Computed values

crystal	space group	case	functional	remark	result	experimental value
B2 iron rhodium	-	-	r2SCAN meta-GGA	-	magnetic moment per atom 2.2 μ_B/atom	saturation moment per atom 1.85 μB (CsCl-type, polycrystal, 52.0 at.% Rh; high-temperature ferromagnetic phase, extrapolated to 0 K, magnetization)
Heusler CeAu2In	-	neutral indium vacancy defect (Vac_In)	r2SCAN meta-GGA	-	change in total cell magnetization due to one vacancy 0.14 μB	-
tetragonal As4 Be1 Si2 Zn1	I-4	-	PBEsol-1/2	-	difference between the minimum direct gap and the fundamental gap in PBEsol-1/2 0.24 eV	-
BaHg	Pm-3m	-	r2SCAN meta-GGA	-	E_f -0.6 eV per atom	-
ZnBe3Se4	I-42m	-	r2SCAN meta-GGA	-	density ρ 4.59 g/cm^3; ΔE vs. competing phases 15 meV per atom; cohesion energy 3.77 eV per atom	-
triclinic O16 P3 V1 Zn6	P1	-	r2SCAN meta-GGA	-	density ρ 3.91 g/cm^3; ΔE vs. competing phases 5 meV per atom; cohesion energy 4.79 eV per atom	-
orthorhombic Ga1 Nb5	Cmmm	-	r2SCAN meta-GGA	-	shear modulus of elasticity 54 GPa; Young's modulus of elasticity 147 GPa	-
NiPdTe	P4/nmm	(001) surface	RPBE	on (001), next to Ni, Pd and Te	RPBE activation energy for N2 dissociation from the gas phase 5.35 eV; RPBE transition-state energy for N2 dissociation 5.347 eV; RPBE dissociative adsorption energy of N2 (adjacent fragments) 4.89 eV	-